DFT results

| crystal | symmetry | system | functional | VBM depth below vacuum [eV] |
|---|---|---|---|---|
| Ag1 Ga1 S1 Se1(111̄) surface | Cc | Se-terminated, with Ga beneath, from the bulk band edges | HSE | 6.20 |
| Mg2 N2 Zn1(211) surface | I4/mmm | Mg-terminated, with N beneath, from the bulk band edges | r²SCAN | 4.16 |
| stannite-type Cu₂CdSiTe₄(110) surface | - | Te-terminated, with 2 Cu beneath, from the bulk band edges | HSE | 5.81 |
| Mg3 Se1 Te2(010) surface | Cc | MgTeSe-terminated, with Mg beneath, from the bulk band edges | r2SCAN+rVV10 | 6.16 |